an isolated pair of neutral Cl and Tc atoms, lowest electronic state found, head-on collision, by centre-of-mass energy; scalar-relativistic r²SCAN (remark: not checked against measurements); distance of closest approach (at 300 eV): 0.794 Å; distance of closest approach (at 1000 eV): 0.550 Å; distance of closest approach (at 3000 eV): 0.3767 Å
an isolated pair of neutral Be and Zn atoms, lowest electronic state found, head-on collision, by centre-of-mass energy; scalar-relativistic MP2 (remark: not checked against measurements; less sure, as one determinant describes the pair poorly); distance of closest approach (at 1 eV): 2.044 Å